At the PW6B95-D3(BJ)//ωB97X-D3(BJ) level, the gas-phase abstraction BCl3 + H → BCl2 + HCl shows a reaction enthalpy at 298 K of 65.2 kJ/mol.
According to ωB97M(2)//PBE0-D3(BJ), the gas-phase reaction GaMe2(OMe) → GaHMe2 + HCHO (remark: not checked against measurements) has a reaction enthalpy at 298 K of 156.1 kJ/mol.
According to PBE0-D3(BJ), the gas-phase reaction NbCp(CO)4 → NbCp(CO)3 + CO (remark: not checked against measurements; a ground state's spin is unsure) has a reaction enthalpy at 298 K of 204.3 kJ/mol and a reaction entropy at 298 K and 1 bar of 207 J/(mol K).
According to r2SCAN-D4//PBE0-D3(BJ), the gas-phase reaction Mg(EtCp)2 + HF → Mg(EtCp)F + EtCpH (remark: not checked against measurements) has a reaction enthalpy at 298 K of -27.4 kJ/mol.
According to PBE0-D3(BJ), the gas-phase reaction SiHMe3 + NH3 → SiMe3(NH2) + H2 has a reaction enthalpy at 298 K of -39.8 kJ/mol and a reaction entropy at 298 K and 1 bar of -18 J/(mol K).
At the ωB97M-V//ωB97X-D3(BJ) level, the gas-phase ligand exchange SiH(N(CH3)2)3 + Al(CH3)3 → Si(CH3)(N(CH3)2)3 + AlH(CH3)2 (remark: not checked against measurements) shows a reaction enthalpy at 298 K of -3.7 kJ/mol, a Gibbs energy of reaction at 100 °C and 1 bar of -2.8 kJ/mol, a Gibbs energy of reaction at 200 °C and 1 bar of -2.9 kJ/mol, a Gibbs energy of reaction at 300 °C and 1 bar of -3.1 kJ/mol and a Gibbs energy of reaction at 400 °C and 1 bar of -3.4 kJ/mol.
According to ωB97M-V//PBE0-D3(BJ), the gas-phase reaction MoCpH(CO)3 + H2 → MoH2(CO)3 + CpH (remark: not checked against measurements) has a reaction enthalpy at 298 K of 322.4 kJ/mol, a Gibbs energy of reaction at 298 K and 1 bar of 304 kJ/mol, a Gibbs energy of reaction at 500 K and 1 bar of 292 kJ/mol and a Gibbs energy of reaction at 700 K and 1 bar of 280 kJ/mol.
At the r2SCAN-D4//PBE0-D3(BJ) level, the gas-phase reaction W(OtBu)5 → W(OH)(OtBu)4 + Me2C=CH2 (remark: not checked against measurements) shows a reaction enthalpy at 298 K of 47.3 kJ/mol.
At the CCSD(T)//PBE0-D3(BJ) level, the gas-phase reaction Zn(NEtMe)2 → ZnH(NEtMe) + MeN=CHMe (remark: not checked against measurements) shows a reaction enthalpy at 298 K of 90.0 kJ/mol.
According to ωB97M-V//PBE0-D3(BJ), the gas-phase reaction Si(CH3)3(OC(CH3)(CHC(CH3)(O))) → Hacac + Si(CH2)(CH3)2 (Hacac: acetylacetone (enol)) (remark: not checked against measurements) has a reaction enthalpy at 298 K of 271.2 kJ/mol.
According to RPBE//PBE0-D3(BJ), the gas-phase reaction CHCCHCCHCHO → CHCCCCHCHO + H (remark: not checked against measurements) has a reaction enthalpy at 298 K of 296.3 kJ/mol.
At the r2SCAN+rVV10//PBE0-D3(BJ) level, the gas-phase reaction MoHCp(CO)3 → MoHCp(CO)2 + CO (remark: the same calculation in ωB97M-V missed its lab check; a ground state's spin is unsure) shows a reaction enthalpy at 298 K of 237.5 kJ/mol.
According to ωB97M-V//PBE0-D3(BJ), the gas-phase reaction In(OtBu)3 + HF → InF(OtBu)2 + tBuOH (remark: not checked against measurements) has a reaction enthalpy at 298 K of -22.8 kJ/mol, a Gibbs energy of reaction at 298 K and 1 bar of -37 kJ/mol, a Gibbs energy of reaction at 500 K and 1 bar of -49 kJ/mol and a Gibbs energy of reaction at 700 K and 1 bar of -61 kJ/mol.
According to ωB97M-V//ωB97X-D3(BJ), the gas-phase abstraction Ru(C2H5)Cp(CO)2 + H → Ru(CH3CH)Cp(CO)2 + H2 (remark: this method missed its lab check on transition metals' reaction enthalpies) has a reaction enthalpy at 298 K of -27.1 kJ/mol, a Gibbs energy of reaction at 100 °C and 1 bar of -38.2 kJ/mol, a Gibbs energy of reaction at 200 °C and 1 bar of -41.2 kJ/mol, a Gibbs energy of reaction at 300 °C and 1 bar of -44.2 kJ/mol and a Gibbs energy of reaction at 400 °C and 1 bar of -47.3 kJ/mol.
According to PBE0-D3(BJ), the gas-phase reaction MoOBr3 → MoOBr2 + Br (remark: not checked against measurements) has a reaction enthalpy at 298 K of 268.7 kJ/mol and a reaction entropy at 298 K and 1 bar of 129 J/(mol K).
According to r2SCAN-D4//PBE0-D3(BJ), the gas-phase reaction TeHF → Te + HF (remark: not checked against measurements; spin-orbit coupling is treated only roughly) has a reaction enthalpy at 298 K of 50.0 kJ/mol.